Computed values

1. cubic AlSb, Te_Sb: DD-RSH-CAM (remark: a charge may not be stable; spin-orbit coupling matters here, and is left out; this method missed its lab check) charge-state transition level (+/−) referenced to the VBM 1.68 eV, charge-state transition level (+/−) under the CBM 0.11 eV
2. InGaZnO4 (P2/m), vacancy of Ga, with its cations ordered, in its lowest form at each charge: HSE06 (remark: a doubtful state; not checked against measurements) charge-state transition level (0/3−) referenced to the VBM 1.68 eV
3. sapphire (Al₂O₃), Si_Al-V_O complex, lowest-energy configuration for each charge state: DD-r²SCAN (remark: not checked against measurements) charge-state transition level (+/−) referenced to the VBM 7.60 eV, pressure coefficient of ε(+1/-1) − E_V 32 meV/GPa, shift per unit pressure of the (+1/-1) trap depth measured from the conduction band edge, E_C − E_T 18 meV/GPa
4. V-on-W substitutional defect in freestanding 1L-WS₂ (2H, biaxial strain ε = +4%): HSE06 (remark: such values missed their lab check) charge-state transition level (0/−) referenced to the VBM 0.72 eV, charge-state transition level (0/−) under the CBM 0.66 eV, (0/-1) transition level referenced to vacuum -5.17 eV
5. ferroelectric LiNbO3 (R3c), La on Li's site: HSE06 (remark: less sure for a partly filled d or f shell; the carriers may be the host's own; a charge may not be stable; the host's gap is unsure) charge-state transition level (3+/2+) referenced to the VBM 0.72 eV, charge-state transition level (3+/2+) under the CBM 4.51 eV
6. As on Se's site in free-standing monolayer 1T-ZrSe2: r²SCAN+rVV10 + spin-orbit coupling (remark: depends on the cell's size; such values missed their lab check) charge-state transition level (2+/+) referenced to the VBM -0.45 eV, charge-state transition level (2+/+) under the CBM 1.13 eV, (+2/+1) transition level referenced to vacuum -6.28 eV
7. 4H-SiC (P6₃mc, No. 186), Hf_C, Wyckoff 2b site, 4-fold coordinated by Si, mean neighbour distance 1.88 Å: HSE06 (remark: spin-orbit coupling matters here, and is left out; less sure for a partly filled d or f shell; the host's gap may be too narrow) charge-state transition level (2+/+) referenced to the VBM 1.91 eV, charge-state transition level (2+/+) under the CBM 1.23 eV, charge-state transition level (+/0) referenced to the VBM 2.30 eV, charge-state transition level (+/0) under the CBM 0.84 eV, charge-state transition level (0/−) referenced to the VBM 2.96 eV, charge-state transition level (0/−) under the CBM 0.18 eV
8. monoclinic ZrO₂, Ta_Zr, lowest-energy configuration for each charge state: DD-r²SCAN (remark: not checked against measurements) charge-state transition level (+/0) referenced to the VBM 4.99 eV, pressure coefficient of ε(+1/0) − E_V 21 meV/GPa, shift per unit pressure of the (+1/0) trap depth measured from the conduction band edge, E_C − E_T -19 meV/GPa
9. zinc-blende GeSi (F-43m), Mn on Ge's site: DD-RSH-CAM (remark: less sure for a partly filled d or f shell; a charge may not be stable; this method missed its lab check) charge-state transition level (−/2−) referenced to the VBM 0.82 eV, charge-state transition level (−/2−) under the CBM 0.19 eV
10. CaF₂ (Fm3̄m, No. 225), As_F: DD-RSH-CAM (remark: the host's gap may be too wide) charge-state transition level (2+/0) referenced to the VBM 8.04 eV, charge-state transition level (2+/0) under the CBM 5.31 eV, charge-state transition level (0/−) referenced to the VBM 8.89 eV, charge-state transition level (0/−) under the CBM 4.45 eV, charge-state transition level (−/2−) referenced to the VBM 9.87 eV, charge-state transition level (−/2−) under the CBM 3.47 eV
11. cristobalite-like GeSe₂ (I4̄2d, No. 122), Clᵢ: r²SCAN+rVV10 with HSE06 band edges (remark: a lower state may be missing) charge-state transition level (+/−) referenced to the VBM 1.40 eV, charge-state transition level (+/−) under the CBM 0.98 eV
12. ordered Ga₀.₁₂₅Al₀.₈₇₅N (Cm, No. 8), Cr_Ga, alloy with ordered site occupancies: DD-RSH-CAM (remark: less sure for a partly filled d or f shell; a charge may not be stable; this method missed its lab check) charge-state transition level (−/2−) referenced to the VBM 5.95 eV, charge-state transition level (−/2−) under the CBM 0.04 eV